Computed values

formula & space group & system & method & remark & result \\
\hline
HfSiO4 & I4_1/amd & Ti_{Hf} defect, charge +1, spin 1/2, about C1 symmetry, nucleus: O with 1 Si at 1.61 Å, 1 Hf at 2.21 Å and 1 Ti at 2.23 Å, 2.5 Å from the atom with the most spin & HSE & - & atomic p spin population ρp (PAW sphere) 0.046 electrons \\
unfunctionalized ZrN(100) & - & ordered monolayer of the amine C12H27N (R-NH2 → RNH2*, R = dodecyl), 3.82 molecules/nm², 2 per cell & BEEF-vdW on rev-vdW-DF2 geometries & this kind of calculation missed its lab check; such changes were mostly too negative; its size may be too small, as electrons can leak through the layer & ΔWF upon coating -0.73 eV \\
Zr–O bond cleavage in Zr(OH)3-OZr(OH)3 (a cluster model of ZrO2) by HF2⁻ in aqueous solution & - & 6 addl. explicit H2O, 1 M etchant, alt. path (not lowest found), ligand association at the metal first & PBE0-D3(BJ)/SMD//B3LYP-D4 & this method missed its lab check; the metal has fewer neighbors than in many solids, so may react far more easily than its film; the metal may hold too few waters; ωB97M-V's barriers on metals are below measured ones; forms with a further bridge, which can be much lower, were left out & effective activation Gibbs energy at 25 °C (maximum rise above the lowest preceding minimum, reactants included) 56.3 kJ/mol \\
Os & P6_3/mmc & free-standing 0.65 nm thick (0001) film, thickness: 3 atomic layers, adsorbate: N (ordered, top side only), coverage: 7.7 atoms/nm² & r²SCAN & not checked against measurements & [E(slab + n N) − E(slab) − (n/2) E(N2)]/n without ZPE -0.35 eV \\
OH/H-terminated AlN(10-10) (one OH on each surface Al, one H on each surface N) & - & band of the symmetric Mo-O stretch of O bonded to Mo (one mode per cell) at the reacting site after the step O-H* + MoO2Cl2 → O-MoO2Cl* + HCl, 0.9 nm² supercell & GGA-PBEsol & the product may have lower forms & harmonic frequency 990 cm⁻¹ \\
a 5-layer stack of H-MoTe2 in AbA BcB CaC BcB CaC stacking & - & sites lettered from the bottom, anions in capitals & LDA & not checked against measurements & average electrostatic potential at the atoms of layer 2 relative to those of layer 1 (layers numbered from the bottom) -54.9 mV; average electrostatic potential at the atoms of layer 3 relative to those of layer 2 (layers numbered from the bottom) -63.6 mV; average electrostatic potential at the atoms of layer 4 relative to those of layer 3 (layers numbered from the bottom) 58.9 mV; average electrostatic potential at the atoms of layer 5 relative to those of layer 4 (layers numbered from the bottom) -75.5 mV \\
bare α-quartz SiO2(0001), closed by siloxane bridges & - & etch step (*O)SiF3 + HF(g) → *OH + SiF4(g) (HF breaking the last Si-O back bond; once the site has reacted with 3 HF), 1.44 nm² cell & HSE06-D3(BJ)//r2SCAN+rVV10 & one edge is a state of the slab's back & slab LUMO energy vs. vacuum after reaction, with any gas-phase product removed -1.90 eV \\
the reactant complex of the gas-phase ligand exchange Zr(CH3)3Cl + Al(CH3)3 → Zr(CH3)4 + Al(CH3)2Cl & - & singlet & ωB97X-D3(BJ) & - & d(Zr–Cl) for the bond broken by the reaction 2.37 Å; Mayer bond order of the Zr–Cl bond broken in the reaction 1.10; d(Al–C) for the bond broken by the reaction 2.06 Å; Mayer bond order of the Al–C bond broken in the reaction 0.72; Zr-C bond distance (bond that forms during the reaction) 2.53 Å; Mayer bond order of the new Zr–C bond made by the reaction 0.43 \\
alpha-quartz GeO2 & P3_121 & nearest-neighbor V_{Ge}–P_{Ge} pair, charge -1, C1 symmetry, local vibrational mode: the highest of 6 found about its light atoms, mainly a stretch of O-P & HSE06 at r2SCAN's lattice & its lab check passed, but had no case like this; further local modes may be missing & harmonic vibrational frequency 1310 cm⁻¹ \\
Ca/W co-doped orthorhombic Pbcn HfO2 with 6.25% Ca and 6.25% W on the cation sites & - & cell and ions relaxed to zero stress, single Hf28Ca2W2O64 SQS cell & r2SCAN+rVV10 & - & Q_Bader(Ca), mean 1.59 e; Q_Bader(Hf), mean 2.73 e; Q_Bader(W), mean 3.17 e; Q_Bader(O), mean -1.34 e \\
amorphous gallium-zinc oxide (1:2 Ga:Zn) & - & Zn atom (bonded to 4 O; 2.45 Å from the defect) at an O vacancy holding one H (charge +1; as H on metal; the missing O was bonded to 1 Ga and 3 Zn; nearest metals Ga at 1.8 Å, Zn at 2.3 Å, Zn at 2.4 Å, Zn at 2.5 Å and Zn at 3.6 Å) & HSE06 on r2SCAN geometries & such values missed their lab check; a learned potential made the glass & ⁶⁷Zn quadrupole coupling constant (C_Q) 29.8 MHz \\
zinc-blende GaAs & F-43m & nearest-neighbor H_{i}–Se_{As} pair, charge +1, spin 1/2, about C3v symmetry, nucleus: Ga with 1 H at 1.69 Å and 3 As at 2.42 Å, 3.45 Å from the atom with the most spin & HSE & this charge is never the stable one; the isotropic part lacks core polarization & ⁶⁹Ga principal hyperfine coupling constant (smallest in magnitude) 271 MHz; gallium-69 hyperfine parameter along the principal axis of second-strongest coupling 271 MHz; principal value of A(⁶⁹Ga) with the greatest magnitude 513 MHz \\
one F atom on a suspended h-BN monolayer with a B-centred tetravacancy (the B and its three nearest neighbours removed) & - & atom at the site where it lands & r2SCAN+rVV10 & bonds of the sheet break open & distance d from the membrane midplane 1.34 Å; F Bader charge -0.87 e; magnetic moment on F within the projector augmented-wave sphere 0.04 Bohr magnetons; shortest guest–sheet F–B distance 1.37 Å; max. atomic displacement (sheet) 0.62 Å; total magnetization 1 Bohr magnetons \\
Ge(111) surface with each topmost Ge atom bonded to one H atom & - & etch step (*Ge)GeF3 → *GeF + GeF2(g) (GeF2 leaving; once the site has reacted with 2 HF), 1.25 nm² supercell & RPBE//r2SCAN+rVV10 & r2SCAN+rVV10 missed its lab check on desorption; may include the relief of strain in an etched pit & reaction energy ΔE with the products at infinite separation 0.13 eV \\
adsorbate-free β-Ga2O3(010) & - & Zr atom (in Cl3Zr; bonded to 3 Cl, and to 3 O of the surface) of reacted ZrCl4 (split into Cl3Zr (on Ga and O) and Cl (on Ga)), adsorbate coverage of 0.73 per nm² & HSE06 ΔSCF on r2SCAN+rVV10 geometries & its lab check passed, but had no case like this; the surface is metastable, as it has a lower form; its calibration, in a metal, may not carry over; other products may be lower; less sure for a transition metal in a compound & Zr 3d5/2 BE (vs. E_vac of the adsorbate-free surface, one-point calibration to experiment) 187.51 eV \\
heavily oxygen-doped 3C-SiC (F-43m, doping concentration 1.5×10²¹ cm⁻³, 3.12% Si-site substitution) & - & periodic dopants (q = 0, site sym. mm2), undoped r2SCAN cell, w/o SOC & TASK on r2SCAN geometries & not checked against measurements; one dopant per cell can't show mixed charge states & number of delocalized host-band carriers per dopant atom 0.00 \\